Within DFT-PBE, the (11-20) surface plane of CdHgSSe (R3m) (film thickness 4.3 Å) is found to have an ionization energy of 5.7 eV. The (100) surface plane of bridgmanite (MgSiO3) (Pnma) (film thickness 9.9 Å) was studied in rigid-ion Morse (force field), where its surface energy equals 1.8 J/m². The (010) surface plane of TaWO4 (Cmmm) (film thickness 10.6 Å) was studied in DFT-PBEsol, where its surface energy equals 1.6 J/m². Within revPBE, the (010) surface of TaNbAsP (Imm2) (6.8 Å film) is found to have a density of states within about 0.2 eV of the Fermi level of 0.586 states/eV per atom. Within PBE+D4, neutral V_Rb (site 2 of 8) in Rb (P1) (24-atom cell, μi = μi(pure element)) is found to have a formation energy of 0.3 eV. SnSiO4 (C2) was studied in DFT-PBEsol, where its volume equals 18 Å³ per atom. A neutral Ti vacancy in TiNb2TaC4 (P2/m) (32-atom cell, from the pure elements) was studied in DFT-r2SCAN, where its formation energy equals 5.7 eV. Neutral S_Pb in galena (PbS) (Fm-3m) (32-atom cell, S-rich growth conditions) was studied in DFT-PBE, where its formation energy equals 1.8 eV. Within PBE+D3(BJ), Si_As in zinc blende AlAs (F-43m) (1 out of 16) (remark: doubtful: it includes the strain energy of another functional's geometry) is found to have a substitution energy of 2.1 eV. An isolated sheet of InI (Cmcm) (2 monolayers) was studied in PBE0@PBE, where its calculated band gap equals 2.9 eV. Within WC, the (0001) surface plane of α-Ga2O3 (R-3c) (film thickness 9.0 Å) is found to have a calculated band gap of 2.9 eV. Experiment gives bulk Ga2O3 (α, corundum, R-3c) a band gap of 5.1 eV. A neutral Mo vacancy in C14 Be2Mo (P63/mmc) (36-atom cell, Be-rich) was studied in PET-OMAD-S (machine-learned potential), where its formation energy equals 2.8 eV. The (100) surface plane of ZrTiO4 (Pmn21) (film thickness 7.8 Å) was studied in DFT-r2SCAN, where its ionization energy equals 7.6 eV. Ca8BiSb3O2 (Amm2) was studied in DFT (LDA), where its formation energy equals -1.8 eV per atom. Within DFT-PBEsol, the (100) surface plane of SnSb (I-4m2) (film thickness 14.9 Å) is found to have a calculated band gap of 0.0 eV. Measurements on bulk SnSb (phase not stated) find a band gap of 0 eV (a metal, no gap). Within PET-MAD-S 1.6 (machine-learned potential), Hf3C2N (C2/m) is found to have a formation energy of -1.5 eV per atom. Within rev-vdW-DF2, GeBiSbTe4 (P21/m) is found to have an electron effective mass of 0.12 electron masses. Within HSE06@PBE, the (001) surface plane of β-TaNO (film thickness 10.3 Å) is found to have an ionization energy of 7.7 eV. The (100) surface plane of LaNi2Si2 (I4/mmm) (film thickness 6.1 Å) was studied in DFT-PBEsol, where its mean distance to the nearest neighbour equals 2.408 Å, its distance between the film's outermost nuclei equals 4.219 Å and its shortest distance between two atoms equals 2.208 Å. The (001) surface of CuS2 (Pa-3) (5.7 Å film) was studied in DFT (LDA), where its work function equals 5.5 eV. TiTaN (Cmmm) was studied in DFT-PBEsol, where its density of states within about 0.2 eV of the Fermi level equals 0.545 states/eV per atom. Within r2SCAN+D3(BJ), an isolated sheet of CdSiS3 (P3m1) (2 monolayers) (remark: doubtful: it includes the strain energy of another functional's geometry) is found to have a cleavage energy of 0.4 J/m². Within PET-OMAD-S (machine-learned potential), the (0001) surface of NaMo3Se3 (P63/m) (4.5 Å film) is found to have a surface energy of 1.0 J/m². Within DFT-PBEsol, Sn3GeSi2N8 (Imm2) is found to have a lattice constant a of 5.978 Å, a lattice constant b of 6.068 Å and a lattice constant c of 8.490 Å.